- a-In–Ga–Zn–O with cation ratio In:Ga:Zn = 1:3:6, Ga atom (neighbours O at 1.84, 1.86 and 1.86 Å; nearest metal Ga at 2.61 Å; 3.25 Å from the defect) with the most spin in its sphere at an O vacancy holding one H (charge 0; as H on metal; the missing O was bonded to 1 Ga and 3 Zn; nearest metals Zn at 1.5 Å, Ga at 2.1 Å, Zn at 2.6 Å, Zn at 3.1 Å and Ga at 3.2 Å): HSE06 on r2SCAN geometries (remark: a learned potential made the glass; this form is never the stable one in HSE06) l = 0 component of the spin population in the atom's PAW augmentation sphere 0.057 electrons, p-orbital spin population in the atom's PAW sphere 0.099 electrons, on-site d spin population (PAW sphere) 0.016 electrons
- interstitial oxygen in amorphous indium gallium oxide (In:Ga = 1:2), at a site where it rests at charge 0 as a peroxide ion, with O bonded to Ga at 1.90 Å, Ga at 1.97 Å, and O bonded to In at 2.15 Å, In at 2.26 Å: r2SCAN meta-GGA (remark: a learned potential made the glass; not checked against measurements, and a related check on crystals missed; one site in one model) (-2/0) transition level above the valence band 0.72 eV
- InP, Bi_In, electrically neutral: r2SCAN meta-GGA Bi off-site displacement Δr 0.00 Å
- rutile SnO2 [P42/mnm], Ga on Sn's site next to a vacancy of O, in its lowest form at each charge: HSEsol (remark: not checked against measurements) lowest diagonal component of the elastic dipole tensor in its principal axes, for charge state +1 and a Fermi level at the valence band edge (positive if it swells the crystal) -16.7 eV, middle of the three eigenvalues of the elastic dipole P, charge state q = +1, Fermi level pinned at the VBM, P > 0 for expansion -3.5 eV, largest elastic dipole eigenvalue at charge +1, Fermi energy at the valence-band maximum (positive if the lattice expands) 5.9 eV